When an O atom (bonded to 3 In and 1 Ga; 3.34 Å from the defect) at interstitial H (charge +1; as a hydroxyl; nearest metals Zn at 2.4 Å, Zn at 2.5 Å, In at 2.6 Å, In at 2.8 Å and Ga at 3.3 Å) in InGaZnO₄ (amorphous, quench rate = 3 K/ps) is calculated with HSE06 on r²SCAN geometries (remark: such values missed their lab check; a learned potential made the glass), the ¹⁷O QCC (C_Q) is 3.02 MHz.